Computed values

Q: What does PBE give for CoNiTi₂O₆ (R3, #146)?
A: The cell parameter a is 5.073 Å and the lattice parameter c is 13.89 Å.

Q: What does GFN1-xTB (tight binding) give for AlGa₃PAs₃ (Pm, #6)?
A: The average volume per atom is 23.0 Å³/atom.